Computed values

[DFT (r2SCAN)] Hf₃Ca₂O₈ [#12], (31-1) facet, O-terminated, with O and HfO beneath: surface energy = 0.98 J m⁻²
[DFT (r2SCAN)] Sc2ZrO [Cmmm], (010) surface, ending in Sc over ZrO: surface energy = 1.87 J m⁻²
[DFT (r2SCAN)] SnPtTe [#29], (010) facet, Te-terminated, with Pt beneath: surface energy = 0.51 J m⁻²
[DFT (r2SCAN)] ZnSc2Se4 [Fd-3m], (110) surface, ending in half a plane of ScSe2 over ZnScSe2: surface energy = 0.80 J m⁻²